Computed values

## Ca-Pd-In-Sn compound CaPd4InSn2 in R-3m
r²SCAN results
Ca 3d partial density of states at the Fermi level per eV per Ca atom: 0.24
Pd 4d partial density of states at the Fermi level per eV per Pd atom: 0.19
In 5s partial density of states at the Fermi level per eV per In atom: 0.061
In 5p partial density of states at the Fermi level per eV per In atom: 0.17
Sn 5s partial density of states at the Fermi level per eV per Sn atom: 0.087
Sn 5p partial density of states at the Fermi level per eV per Sn atom: 0.46

## Sr-Pt compound SrPt3 in R-3m
r²SCAN results
Sr 4d partial density of states at the Fermi level per eV per Sr atom: 0.12
Pt 5d partial density of states at the Fermi level per eV per Pt atom: 0.58

## C14 ZrFe2 in P63/mmc
r²SCAN results
Zr 4d partial density of states at the Fermi level per eV per Zr atom: 0.55
Fe 3d partial density of states at the Fermi level per eV per Fe atom: 0.41

## cesium uranium neptunium selenide Cs3U2NpSe9 in P-3m1
r2SCAN+rVV10 results
U 6d partial density of states at the Fermi level per eV per U atom: 0.007
U 5f partial density of states at the Fermi level per eV per U atom: 0.18
Np 6d partial density of states at the Fermi level per eV per Np atom: 0.015
Np 5f partial density of states at the Fermi level per eV per Np atom: 0.58
Se 4p partial density of states at the Fermi level per eV per Se atom: 0.44

## Ba-Ir-Au-Ga compound BaIrAuGa2 in P4/mmm
r²SCAN results
Ba 5d partial density of states at the Fermi level per eV per Ba atom: 0.61
Ir 5d partial density of states at the Fermi level per eV per Ir atom: 0.30
Au 5d partial density of states at the Fermi level per eV per Au atom: 0.028
Ga 4s partial density of states at the Fermi level per eV per Ga atom: 0.017
Ga 4p partial density of states at the Fermi level per eV per Ga atom: 0.21

## AlGeTe3 in Cmc21
r2SCAN+rVV10 results
Al 3p partial density of states at the Fermi level per eV per Al atom: 0.054
Ge 4s partial density of states at the Fermi level per eV per Ge atom: 0.34
Ge 4p partial density of states at the Fermi level per eV per Ge atom: 0.082
Te 5s partial density of states at the Fermi level per eV per Te atom: 0.008
Te 5p partial density of states at the Fermi level per eV per Te atom: 0.60

## V-Ni-Ru compound V2Ni5Ru in Pbam
r²SCAN results
V 3d partial density of states at the Fermi level per eV per V atom: 0.85
Ni 3d partial density of states at the Fermi level per eV per Ni atom: 0.24
Ru 4d partial density of states at the Fermi level per eV per Ru atom: 0.15

## Ca-Mg-Zn compound Ca2Mg3Zn4 in C2/m
r²SCAN results
Ca 3d partial density of states at the Fermi level per eV per Ca atom: 0.70
Zn 3d partial density of states at the Fermi level per eV per Zn atom: 0.006

## zirconium copper antimonide Zr6CuSb2 in P-62m
r²SCAN results
Zr 4d partial density of states at the Fermi level per eV per Zr atom: 0.98
Cu 3d partial density of states at the Fermi level per eV per Cu atom: 0.26
Sb 5s partial density of states at the Fermi level per eV per Sb atom: 0.009
Sb 5p partial density of states at the Fermi level per eV per Sb atom: 0.086

## La2NiCu in Amm2
r²SCAN results
La 5d partial density of states at the Fermi level per eV per La atom: 1.27
La 4f partial density of states at the Fermi level per eV per La atom: 0.11
Ni 3d partial density of states at the Fermi level per eV per Ni atom: 0.35
Cu 3d partial density of states at the Fermi level per eV per Cu atom: 0.10

## La-Cd-In compound La2CdIn in Fm-3m
r²SCAN results
La 5d partial density of states at the Fermi level per eV per La atom: 0.82
La 4f partial density of states at the Fermi level per eV per La atom: 0.070
Cd 4d partial density of states at the Fermi level per eV per Cd atom: 0.007
In 5s partial density of states at the Fermi level per eV per In atom: 0.034
In 5p partial density of states at the Fermi level per eV per In atom: 0.14

## Ba-Pd-Au compound Ba5Pd2Au in I4/mcm
r²SCAN results
Ba 5d partial density of states at the Fermi level per eV per Ba atom: 0.71
Pd 4d partial density of states at the Fermi level per eV per Pd atom: 0.081
Au 5d partial density of states at the Fermi level per eV per Au atom: 0.042